Computed values

We ran r²SCAN+rVV10 on SnAs$_2$Se$_4$ in R$\bar{3}$m, #166 and found that its lowest zone-center optical phonon frequency (negative if imaginary) is -52.88 cm-1. We ran GFN1-xTB (tight binding) on InGa$_5$BP$_7$ in R3m, #160 and found that its lowest zone-center optical phonon frequency (negative if imaginary) is 36.42 cm-1. When LaRhAs in P6$_3$/mmc, #194 is calculated with rev-vdW-DF2, the lowest zone-center optical phonon frequency (negative if imaginary) is 64.83 cm-1. When ordered GaAs$_{0.8}$Sb$_{0.2}$ in Imm2, #44 is calculated with GFN1-xTB (tight binding), the lowest zone-center optical phonon frequency (negative if imaginary) is 35.00 cm-1.